Computed values

Task: estimate the rev-vdW-DF2 result for an ordered monolayer of the alcohol C8H18O (R-OH → RO* + H*, R = octyl, H* on a surface anion) on bare tetragonal SrTiO3(001), TiO2-ended (areal density 3.3 nm⁻², 1-molecule supercell).
Answer: number of gauche defects in the tails 0 per cell, mean molecule–substrate bond count 1 per molecule and d(O_mol–Ti_surf) 1.82 Å

Q: What does rev-vdW-DF2 give for an ordered monolayer of the aminosilane C16H37NSi (O-H* + R-SiMe2(NMe2) → O-SiMe2R* + HNMe2, R = dodecyl) on 4H-SiC(0001) with one OH on every top-layer Si atom (areal density 3.05 nm⁻², 1-molecule supercell) (remark: on the hexagonally stacked one of this polytype's two terraces; the reference surface relaxed to a lower form)?
A: The number of gauche defects in the tails is 0 per cell, the mean molecule–substrate bond count is 1 per molecule and the d(Si_mol–O_surf) is 1.68 Å.